DFT results

[r²SCAN+rVV10] AuZnBi [R-3m]: width of hyperbolic range = 0.00 eV, mean interband ε2 from 800 to 2500 nm = 40
[r²SCAN] Tm2Ni2In [Cmmm]: reflectance (450 nm) = 49 %, reflectance (550 nm) = 52 %, reflectance (633 nm) = 59 %, reflectance (650 nm) = 59 %